HfHCl₂⁺ + Cl + 2e⁻ channel in electron ionization of gaseous HfHCl₃ by PBE0-D3(BJ)//ωB97X-D3(BJ) (remark: not checked against measurements) => thermochemical threshold energy at 0 K 12.90 eV